Ti6NbGa5 in Immm; r²SCAN; states at the Fermi level per eV per atom of its element (Ti 3d): 1.10; states at the Fermi level per eV per atom of its element (Nb 4d): 0.24; states at the Fermi level per eV per atom of its element (Ga 4s): 0.010; states at the Fermi level per eV per atom of its element (Ga 4p): 0.15
tetragonal Pd3Au4Bi in I4/mmm, tetragonal; r²SCAN; states at the Fermi level per eV per atom of its element (Pd 4d): 0.37; states at the Fermi level per eV per atom of its element (Au 5d): 0.10; states at the Fermi level per eV per atom of its element (Bi 6s): 0.044; states at the Fermi level per eV per atom of its element (Bi 6p): 0.47
trigonal Ba2Pd4GaSn in P-3m1, trigonal; r²SCAN; states at the Fermi level per eV per atom of its element (Ba 5d): 0.45; states at the Fermi level per eV per atom of its element (Pd 4d): 0.25; states at the Fermi level per eV per atom of its element (Ga 4s): 0.061; states at the Fermi level per eV per atom of its element (Ga 4p): 0.62; states at the Fermi level per eV per atom of its element (Sn 5s): 0.041; states at the Fermi level per eV per atom of its element (Sn 5p): 0.83
tetragonal Ta2FeB2 in P4/mbm, tetragonal; r²SCAN; states at the Fermi level per eV per atom of its element (Ta 5d): 0.43; states at the Fermi level per eV per atom of its element (Fe 3d): 0.48; states at the Fermi level per eV per atom of its element (B 2p): 0.11
Ca2NiZn in P21/m; r²SCAN; states at the Fermi level per eV per atom of its element (Ca 3d): 0.44; states at the Fermi level per eV per atom of its element (Ni 3d): 0.40; states at the Fermi level per eV per atom of its element (Zn 3d): 0.008
MgPtSe2 in Immm; r²SCAN+rVV10; states at the Fermi level per eV per atom of its element (Pt 5d): 0.036; states at the Fermi level per eV per atom of its element (Se 4p): 0.044
hexagonal Nb2Ni3Cu in P63/mmc, hexagonal; r²SCAN; states at the Fermi level per eV per atom of its element (Nb 4d): 1.02; states at the Fermi level per eV per atom of its element (Ni 3d): 0.57; states at the Fermi level per eV per atom of its element (Cu 3d): 0.15
tetragonal ordered YIn0.5Al0.5 in P4/mmm, tetragonal; r²SCAN; states at the Fermi level per eV per atom of its element (Y 4d): 0.57; states at the Fermi level per eV per atom of its element (In 5s): 0.046; states at the Fermi level per eV per atom of its element (In 5p): 0.17; states at the Fermi level per eV per atom of its element (Al 3p): 0.14
Y3Pd8In in R3m; r²SCAN; states at the Fermi level per eV per atom of its element (Y 4d): 0.67; states at the Fermi level per eV per atom of its element (Pd 4d): 0.34; states at the Fermi level per eV per atom of its element (In 5s): 0.049; states at the Fermi level per eV per atom of its element (In 5p): 0.88
tetragonal Pd2Pt5Cu in I4/mmm, tetragonal; r²SCAN; states at the Fermi level per eV per atom of its element (Pd 4d): 1.09; states at the Fermi level per eV per atom of its element (Pt 5d): 1.04; states at the Fermi level per eV per atom of its element (Cu 3d): 0.33
monoclinic Ca2LaYS4 in P2/m, monoclinic; r²SCAN; states at the Fermi level per eV per atom of its element (Ca 3d): 0.26; states at the Fermi level per eV per atom of its element (La 5d): 0.93; states at the Fermi level per eV per atom of its element (La 4f): 0.15; states at the Fermi level per eV per atom of its element (Y 4d): 0.94; states at the Fermi level per eV per atom of its element (S 3p): 0.062
tetragonal MoFe3Pt12 in P4/mmm, tetragonal; r²SCAN; states at the Fermi level per eV per atom of its element (Mo 4d): 1.27; states at the Fermi level per eV per atom of its element (Fe 3d): 0.53; states at the Fermi level per eV per atom of its element (Pt 5d): 0.60